DFT results

crystal, symmetry, system, theory, remark, result
yttrium zinc silicide (YZnSi), No. 187, -, DFT (r2SCAN), -, theoretical band gap 0.0 eV
PbY4Ge3O14, No. 166, -, DFT (r2SCAN), or more, hole mass in the heaviest direction 50 mₑ
copper protactinium chloride (CuPaCl6), No. 148, -, DFT (PBEsol), -, static permittivity 10
bismuth palladium telluride (Bi2Pd2Te5), No. 164, -, DFT (r2SCAN), -, width of the hyperbolic range of photon energy 0.00 eV; chroma C* 1; lightness L* 91; redness a* 0.00; yellowness b* 1; least plasma energy over polarisations 4.76 eV
RbBe2F5, P31m, -, DFT (r2SCAN), -, hydrostatic piezoelectric coefficient 7.3 pC/N; least principal strain coefficient in a field along the polar axis 0.2 pC/N; largest piezoelectric shear coefficient 6.5 pC/N; largest coupling of a shear thickness vibration 1.3 %
GaCrO3, R3c, -, r2SCAN+U+rVV10, -, "density-of-states mass of the electrons 3.11 mₑ; electrons' least distance to the next band, among the states near their edge 0.38 eV; electron mass in the lightest direction 1.85 mₑ; electron mass in the heaviest direction 2.92 mₑ; electrons' distance to the next band at their edge 0.58 eV; density-of-states mass of the holes 5.46 mₑ"
RbNi3HgS2, R-3m, -, DFT (r2SCAN), -, energy of formation -0.5 eV/atom
YHSe, No. 194, carriers: holes, "a model fitted to full electron-phonon transport (PBEsol, on bands fitted to HSE06's)", -, "best power factor with holes, as a mean over directions, by a model fitted to full matrix elements 8.2 μW/(cm K²)"
KIn(CO3)2, R-3, -, hybrid DFT (HSE06), -, theoretical band gap 5.4 eV
NaSbP2S6, No. 146, -, r2SCANh, -, theoretical least direct gap 2.85 eV; density 2.70 g/cm³
Li3Al2Nb3O12, R3, -, DFT (r2SCAN), -, volume 10 Å³/atom
Zr-Ti-Cu compound Zr2TiCu3, No. 166, -, DFT (r2SCAN), the magnetic order is undecided, largest atomic moment 0.22 μB; magnetisation 0.08 T; size of the spin polarisation at Fermi level 20 %; lead of parallel spins over the best other order 0.0 meV per magnetic atom
Y2BeN2S, No. 166, temperature: 300, DFT (r2SCAN), -, lattice thermal conductivity in its best direction at 300 K by the Boltzmann equation in r2SCAN 25.65 W/(m K); mean lattice thermal conductivity with one isotope of each element at 300 K by the Boltzmann equation in r2SCAN 24.49 W/(m K); share of the heat-carrying phonons' scattering that is by four-phonon collisions at 300 K by the Boltzmann equation in r2SCAN 5 %; free path beyond which half of the heat is carried at 300 K by the Boltzmann equation in r2SCAN 67.1 nm
Na4OI2, I4/mmm, -, r2SCAN+rVV10, -, "hole mass in the heaviest direction 20.84 mₑ; holes' distance to the next band at their edge 0.00 eV; electrons' least distance to the next band, among the states near their edge 1.40 eV; holes' least distance to the next band, among the states near their edge 0.00 eV"
Rb-K-Zn-Pb compound RbKZnPb, No. 11, carriers: electrons, "full matrix elements in PBEsol, on HSE06's bands", -, electron mobility from full matrix elements 88 cm²/(V s)
Lu-Hf-Pb compound LuHfPb, No. 129, -, DFT (PBEsol), -, logarithmic mean energy of the phonons that couple 9.8 meV; product of λ and the phonons' mean square energy 38 meV²